Calculated properties

Compound, Space group, System, measured, Functional, Result
TaMoS4, P-6m2, -2.4% biaxial strain in the (0001) plane, -, PBE+D3(BJ), length of lattice vector a 3.151 angstrom; c-axis lattice parameter 12.07 angstrom; ρ 6.486 g cm⁻³; nearest-neighbor distance averaged over all atoms 2.418 angstrom; smallest first-neighbour distance of tantalum 2.437 angstrom; longest Ta–neighbour distance in the first coordination sphere 2.437 angstrom
ordered AlAs0.5Sb0.5, "Pmn21, orthorhombic", -3% uniaxial strain along [010], -, PBEsol, length of lattice vector a 4.195 angstrom; b-axis lattice constant 8.147 angstrom; c-axis lattice parameter 5.982 angstrom; ρ 4.072 g cm⁻³; nearest-neighbor distance averaged over all atoms 2.495 angstrom; smallest first-neighbour distance of antimony 2.633 angstrom
TaNb2N3, "C2/m, monoclinic", -, -, r2SCAN, length of lattice vector a 13.73 angstrom; b-axis lattice constant 3.094 angstrom; c-axis lattice parameter 6.222 angstrom; ρ 10.47 g cm⁻³; nearest-neighbor distance averaged over all atoms 2.155 angstrom; interaxial angle β in the conventional cell 101.0 deg
In2GeSiO7, "Cm, monoclinic", +2% biaxial strain in the (001) plane, -, PBEsol, length of lattice vector a 6.713 angstrom; b-axis lattice constant 8.921 angstrom; c-axis lattice parameter 4.764 angstrom; ρ 5.287 g cm⁻³; nearest-neighbor distance averaged over all atoms 1.765 angstrom; smallest first-neighbour distance of silicon 1.618 angstrom
ScTaSe2Te2, "P3m1, trigonal", -2% uniaxial strain along [11-20], -, PBE+D3(BJ), length of lattice vector a 3.567 angstrom; c-axis lattice parameter 13.56 angstrom; ρ 7.212 g cm⁻³; nearest-neighbor distance averaged over all atoms 2.691 angstrom; smallest first-neighbour distance of scandium 2.566 angstrom; longest Sc–neighbour distance in the first coordination sphere 2.570 angstrom
RuTiS4, "Cmmm, orthorhombic", at 10 GPa, -, PBEsol, length of lattice vector a 7.650 angstrom; b-axis lattice constant 7.695 angstrom; c-axis lattice parameter 3.402 angstrom; ρ 4.596 g cm⁻³; nearest-neighbor distance averaged over all atoms 2.278 angstrom; smallest first-neighbour distance of ruthenium 2.265 angstrom
akimotoite (MgSiO3), R-3, -1.5% biaxial strain in the (0001) plane, "unstrained MgSiO3 (ilmenite structure, R-3): density 3.795 g/cm³ (298 K); unstrained MgSiO3 (ilmenite type, R-3): a = 4.728, c = 13.559 Å", r2SCAN, length of lattice vector a 4.660 angstrom; c-axis lattice parameter 13.63 angstrom; ρ 3.904 g cm⁻³; nearest-neighbor distance averaged over all atoms 1.795 angstrom; smallest first-neighbour distance of magnesium 1.974 angstrom; longest Mg–neighbour distance in the first coordination sphere 2.147 angstrom
La5Ni6Cd11, Cmmm, -, -, PBE, length of lattice vector a 14.80 angstrom; b-axis lattice constant 14.94 angstrom; c-axis lattice parameter 4.368 angstrom